LAK + Boltzmann transport with a constant mean free path run on enargite-type Cu3SbS4, r2SCAN-relaxed structure, c < b < a (remark: not checked against measurements; its Fermi surface is small, so slight doping could change this greatly; it has a gap, or nearly one, in some functional, so may be no metal) finished: orbital MR (B ⊥ I, Bλ = 100 T nm, three-axis average) = 6.6 %, orbital MR (B ⊥ I, Bλ = 1000 T nm, three-axis average) = 330 %, orbital Δρ∥/ρ0 averaged over three axes at Bℓ = 100 T·nm = 0.25 %, orbital Δρ∥/ρ0 averaged over three axes at Bℓ = 1000 T·nm = 0.87 %
one-shot HSE06 on r2SCAN+rVV10 orbitals and geometries run on isolated slab with 6 metal-atom layers built from bulk antipolar Pbca ZrO2 in the (100) orientation, indexing cell 10.1 Å × 5.3 Å × 5.1 Å, O-to-NH substitution density of 2 per 27 Å² per side (remark: not checked against measurements; sensitive to the arrangement of H; the k-mesh can miss a band edge) finished: average bulk-based EA of the two surfaces = 1.48 eV
r²SCAN run on the Si vacancy on Ca/Si-terminated CrB-type CaSi(001), ideal cut (remark: not checked against measurements; may not be converged with the cell's size; uses lower magnetic states in which it wasn't relaxed; this ideal face wouldn't be stable in equilibrium) finished: Vineyard prefactor for hopping across [100] = 13 THz, magnitude of the imaginary phonon frequency at the diffusion saddle point, across [100] = 1.7 THz
ωB97M(2)//PBE0-D3(BJ) run on gas-phase reaction ZnMe(NEt2) → ZnMe(NHEt) + C2H4 (remark: not checked against measurements) finished: 298 K reaction enthalpy = 85.2 kJ/mol
GGA-PBEsol run on pristine Ru(0001), band of the B-F stretch of F bonded to B and Ru (one mode per cell) at the reacting site before the step F* + BF2* → BF3 (earlier: BF3 dissociates at its bond to F), 1.0 nm² surface cell (remark: not checked against measurements) finished: infrared intensity I⊥ (per cell, field perpendicular to the surface plane) = 37 km/mol
HSE06 on r2SCAN geometries run on melt-quenched amorphous InGaZnO4 (quench rate 3 K/ps), O atom (bonded to 1 In, 2 Ga and 1 Zn at 1.87 to 2.51 Å), quenched sample no. 3, free of defects (remark: such values missed their lab check; a learned potential made the glass) finished: C_Q (e²qQ/h) of ¹⁷O = 3.95 MHz
HSE06 ΔSCF on r2SCAN+rVV10 geometries run on hydroxylated α-Al2O3(0001) surface with 15.3 bridging OH groups per nm², F atom (bonded to Al; one of 3 alike) of intact adsorbed AlF3, adsorbed at an areal density of 0.73/nm² (remark: not checked against measurements) finished: F 1s BE shift (reference: F attached to Al in AlF3 vapor) = -3.19 eV
r2SCAN + T-matrix and Boltzmann transport run on wurtzite beryllium oxide, point defect In_Be, defect charge -1, concentration 1e20 cm⁻³, carrier-phonon scattering not included (remark: this method missed its lab check on dopants that give free carriers) finished: average phonon-defect relaxation rate 1/τ at 3 THz, mass mismatch only = 21 ns⁻¹, average phonon-defect relaxation rate 1/τ at 4 THz, mass mismatch only = 310 ns⁻¹, average phonon-defect relaxation rate 1/τ at 6 THz, mass mismatch only = 140 ns⁻¹, average phonon-defect relaxation rate 1/τ at 8 THz, mass mismatch only = 58 ns⁻¹, average phonon-defect relaxation rate 1/τ at 12 THz, mass mismatch only = 48 ns⁻¹, average phonon-defect relaxation rate 1/τ at 16 THz, mass mismatch only = 59 ns⁻¹
HSE run on defect-free O site near the all-amorphous interface of SiO2 on InGaZnO4, 3.2 Å into the amorphous SiO2 from interface 1, total charge +1, reaction: O-H → H on another O, sought towards the channel's middle (remark: one path at one site in one model; may include a change elsewhere in the stack; not checked against measurements) finished: forward energy barrier = 0.78 eV, barrier height for the reverse reaction = 1.94 eV, total-energy change from initial to final state = -1.16 eV
scalar-relativistic PBE0 run on an isolated pair of neutral Cs and Lu atoms, lowest electronic state found, classical scattering by the repulsive part of the potential, by centre-of-mass energy (remark: not checked against measurements) finished: momentum-transfer cross section at 100 eV = 5.98 Å², momentum-transfer cross section at 300 eV = 3.73 Å², momentum-transfer cross section at 1000 eV = 2.09 Å², momentum-transfer cross section at 3000 eV = 1.18 Å²
transition-state theory on r2SCAN+rVV10 run on a-SiO2 (4.1 Si-CH3/nm²), etch step (*O)3Si(CH3) + H2O(g) → (*O)3Si(OH) + CH4(g) (H2O replacing CH3), Si site with initial Si-O bond lengths of 1.62, 1.64 and 1.67 Å and Si-C of 1.85 Å, cleavage of the 1.85 Å bond, 1.45 nm² surface cell (remark: this method missed its lab check on barriers; may include the release of crowding strain; one patch of a glass that a learned potential made; one site of one small amorphous model) finished: log10 reaction rate (s⁻¹ per free site, from gas, 1 Torr, 25 °C) = -25.5, log10 reaction rate (s⁻¹ per free site, from gas, 1 Torr, 250 °C) = -13.7, log10 reaction rate (s⁻¹ per free site, from gas, 1 Torr, 600 °C) = -7.3, log10 of the rate constant in s⁻¹ for reaction from the adsorbed state at 25 °C = -21.6, log10 of the rate constant in s⁻¹ for reaction from the adsorbed state at 250 °C = -7.7, log10 of the rate constant in s⁻¹ for reaction from the adsorbed state at 600 °C = -0.3
r2SCAN ΔSCF on r2SCAN+rVV10 geometries run on monoclinic HfO2(-111) hydroxylated to 2.3 bridged and 2.3 terminal OH groups/nm², C atom (in C2H5Zn; bonded to 2 H, C and Zn) of the adsorbed product of the step O-H* + ZnEt2 → O-ZnEt* + C2H6, adsorbed at an areal density of 0.76/nm² (remark: not checked against measurements; the product may have lower forms) finished: core-level C 1s binding-energy shift (relative to C bonded to 2 H, C and Zn in gaseous ZnEt2) = -0.78 eV, initial-state part of the C 1s shift (relative to C bonded to 2 H, C and Zn in gaseous ZnEt2) = 0.23 eV, final-state (screening) part of the C 1s shift (relative to C bonded to 2 H, C and Zn in gaseous ZnEt2) = -1.01 eV
HSE06-D3//r2SCAN+rVV10 run on NbCl5 adsorbed on Si(100)-(2×1) with one OH and one H per dimer, all OH on the same side of the row, molecularly adsorbed at 0.85 per nm² (remark: not checked against measurements) finished: adsorption energy, negative when adsorption is favourable = -1.49 eV
transition-state theory on r2SCAN+rVV10 run on a-Si3N4 with 4.3 NH2/nm² and 4.3 NH/nm², reaction [C2H3O2]* + Ru(chd)(CO)3 → [C2H3O2]Ru(chd)(CO)2* + CO (Ru(chd)(CO)3 = tricarbonyl(1,3-cyclohexadiene)ruthenium) at a full inhibitor layer of acetic acid (bound by AcOH + NH2* → C2H3O2* + NH3; 4.3 per nm²), less one molecule per cell,, in-plane cell area 1.16 nm², pressure of the gas 10 Pa (remark: not checked against measurements; from a constrained structure, not a true saddle; its edge-sharing tetrahedra may be unusually reactive; one patch of a glass that a learned potential made; the slab has a lower form; with estimated vibrations) finished: log10(ν / s⁻¹) of the reaction out of the adsorbed state at 250 °C = 13.8, log k (base 10, k in s⁻¹) for the surface reaction from the adsorbed state at 250 °C = -4.6
harmonic transition-state theory on r2SCAN+rVV10//rev-vdW-DF2 run on transfer of one hydrogen atom from adsorbed Mo(NH3)(OH) to the Mo/N-terminated β-Mo2N(001) surface to leave adsorbed Mo(NH2)(OH) (remark: the same calculation in rev-vdW-DF2 missed its lab check on barriers) finished: log10(kf/s⁻¹) at 200 °C = 7.2, log10(kf/s⁻¹) at 300 °C = 8.1, log10(kf/s⁻¹) at 400 °C = 8.8
RPBE run on lone Mo adatom on Mo(110) capped with one pseudomorphic Nb monolayer (remark: the same calculation in r2SCAN+rVV10 missed its lab check on metal adatoms; the added element's arrangement is assumed) finished: energy change on adsorbing an isolated atom on the surface (negative if bound) = -3.844 eV
r²SCAN run on In-Ga-Zn oxide (amorphous, 1:3:6 metal atomic ratio), O atom (bonded to 1 Ga and 2 Zn; 2.60 Å from the defect) at an O vacancy holding two H (charge +2; as one H on metal and a hydroxyl; the missing O was bonded to 1 In, 1 Ga and 2 Zn; nearest metals Ga at 1.9 Å, Zn at 2.0 Å, Zn at 2.2 Å, In at 3.1 Å and Ga at 3.5 Å) (remark: such values missed their lab check; a learned potential made the glass; the sign means little, as η is near 1) finished: C_Q (e²qQ/h) of ¹⁷O = 2.86 MHz, quadrupole asymmetry parameter η = 0.97
HSE06 ΔSCF on r2SCAN geometries run on amorphous gallium-zinc oxide (1:1 Ga:Zn), O atom (of those within 4 Å) whose 1s level changes most at an O vacancy (charge +2) (remark: not checked against measurements; a learned potential made the glass; some sites include a lasting rearrangement of the glass) finished: O 1s binding energy shift scatter (1σ, 8 sites) = 0.77 eV
RPBE//rev-vdW-DF2 run on reaction 2/3 AlH3(N(CH3)3)(g) + 1/2 [NiCl2]2(g) → Ni(s) + 2/3 AlCl3(g) + 2/3 N(CH3)3(g) + H2(g) (remark: this method missed its lab check, putting depositions too far uphill) finished: ΔE_elec of reaction = -2.69 eV, ΔG at 200 °C with each gas at 1 bar = -3.25 eV, ΔG at 300 °C with each gas at 1 bar = -3.36 eV, ΔG at 400 °C with each gas at 1 bar = -3.47 eV
r2SCAN with half a core hole run on In-Ga-Zn oxide (amorphous, 4:1:1 metal atomic ratio), O atom (neighbours In at 2.06 Å (which has 6 O), In at 2.07 Å (5 O), In at 2.18 Å (6 O)), non-defective cell, melt-quench realization 1, spectrum broadened by 1 eV, photon energies calibrated using the experimental ZnO peak (remark: such values missed their lab check; a learned potential made the glass) finished: E_onset (O K-edge, σ = 0.25 Mb) = 530.89 eV, center of mass of the O K-edge XAS spectrum between 528 and 548 eV = 538.30 eV, photon energy of the 1st of 3 absorption maxima at the oxygen K edge = 533.5 eV, energy of the 2nd of 3 peaks in the O K-edge XANES = 537.2 eV, O K-edge absorption peak energy (3rd of 3 peaks) = 539.8 eV
r2SCAN+rVV10 run on clean GaP(110), reaction Mg (adatom) + Ga (top layer) → Mg (top layer) + Ga (adatom) (an adatom's exchange into the top layer), 1.25 nm² cell finished: zero-point correction to the activation barrier = -0.02 eV, zero-point vibrational contribution to the energy of reaction = -0.01 eV
rev-vdW-DF2 run on dissociation of adsorbed SiHCl into adsorbed SiH and adsorbed Cl on the Si-terminated (021) surface of C49-TiSi2 (indexed with a < c < b) (remark: this method missed its lab check) finished: activation energy (Ea) relative to the adsorbed reactant state = 0.25 eV
r²SCAN run on indium antimonide in F-43m, #216, shear displacement of 1/2[110] across the (001) slip plane, slip between atomic layers separated by 1.64 Å (remark: not checked against measurements) finished: γ_usf with in-plane atomic positions held fixed and relaxation along the plane normal = 1240 mJ/m², normalized displacement at the GSFE curve maximum, with atoms relaxed only normal to the fault plane = 0.5, ideal shear strength (atoms relaxed only normal to the slip plane) = 9.73 GPa
B3LYP-D4/C-PCM with no outer waters run on [FeCl4]⁻ anion in water, tetrahedral, sextet finished: zero-point energy = 11.5 kJ/mol, Fe–L sym. str. harmonic freq. = 313 1/cm, number of atoms coordinated to Fe = 4
LAK on r2SCAN geometries run on In2O3 (amorphous), O atom (bonded to 4 In; 3.06 Å from the defect) at interstitial H (charge +1; as a hydroxyl; nearest metals In at 2.5 Å, In at 2.6 Å, In at 2.7 Å, In at 2.8 Å and In at 3.0 Å) (remark: such values missed their lab check; a learned potential made the glass) finished: C_Q (e²qQ/h) of ¹⁷O = 3.59 MHz
r²SCAN run on wurtzite AlN with B on 8.33% of the cation sites, (0001) film at +2% biaxial strain, one quasi-random Al44B4N48 cell, lowest unconstrained path found for polarization reversal in 48 formula units (remark: not checked against measurements) finished: ferroelectric switching barrier = 74.9 meV per formula unit
ωB97M-V without VV10//ωB97X-D3(BJ) run on gaseous GaF(NH2), name: amidofluorogallium (remark: not checked against measurements) finished: mean electronic polarisability at zero frequency = 6.22 Å³
HSE06 (partly with r2SCAN force constants) + T-matrix and Boltzmann transport run on zinc-blende gallium phosphide, point defect Si_i, charge state +2, free-carrier scattering neglected, defect concentration 1 × 10²⁰ cm⁻³, T = 300 K, RTA (remark: the same calculation in r2SCAN missed its lab check on dopants that give free carriers; the defect's scattering is probably a little low; from a small supercell, whose images affect the defect strongly) finished: frequency below which phonons carry 50% of the heat = 1.7 THz, mean free path below which phonons carry 50% of the heat = 790 nm
r2SCAN+rVV10 with PBEsol's Born charges and ε∞ run on TiO2:Sn (rutile, 4 Sn_Ti in 8 f.u.), one stress-free SQS cell, Cm symmetry, axes of ideal rutile with a ≤ b, monodomain, T = 0 K, fixed strain (remark: this method missed its lab check; the cell is polar, so this may be a frozen ferroelectric's response; undoped rutile TiO2 comes out much too soft) finished: effective dielectric constant along the c axis over a ±1 MV/cm field range = 42.8, ΔPc at 1 MV/cm (E ∥ c, stiffer sense) = 3.69 μC cm⁻², dielectric energy density at 1 MV/cm along the stiffer of the ±c directions = 1.83 J/cm³, P(1 MV/cm) − P(0) along c in the softer sense = 3.71 μC cm⁻², Wst at 1 MV/cm (field along the softer of ±c) = 1.84 J/cm³
ωB97M-V/SMD//B3LYP-D4 run on aqueous cleavage of the Si-Si bond of SiF-Si at a corner of a ten-atom cage cut from silicon and capped with H, as on a (111) face (a cluster model of silicon) by F⁻, 3 additional explicit water molecules, 1 M etchant, associative mechanism (remark: this method missed its lab check; the change with temperature is unreliable; rough, as its top isn't a saddle; B3LYP-D4 and ωB97M-V disagree, so the saddle may be misplaced) finished: ΔG‡(80 °C, largest rise from reactants or any earlier minimum) = 80.1 kJ/mol, log10 of the pseudo-first-order Eyring rate constant per bond in s⁻¹ at 80 °C and 1 mol/L etchant = 1.0
PBE0-D3(BJ) run on gaseous FeCp(SiH3)(CO)2 finished: total dipole moment = 3.83 D, highest occupied molecular orbital (HOMO) energy = -7.03 eV, computed ΔE_HOMO-LUMO = 6.20 eV, ZPE = 339.3 kJ/mol, S°_298 = 436 J/(mol K), harmonic wavenumber of the strongest infrared band = 2077 1/cm
rev-vdW-DF2 run on Ni(CH2CHCH2)(ad) → Ni(CH2CHCH)(ad) + H(ad) on Al/Ni-terminated NiAl(110) precovered with 12.8 × 10¹⁴ Al atoms/cm², supercell area of 0.94 nm² (remark: this method missed its lab check on clean surfaces' barriers; the barrier may be too high, as the path starts above the reactants' lowest state; the surface itself rearranges; the barrier may be too low, as DFT didn't follow the whole path; it binds differently on the clean surface) finished: ΔETS relative to the clean surface (gas-phase reference for both) = -0.78 eV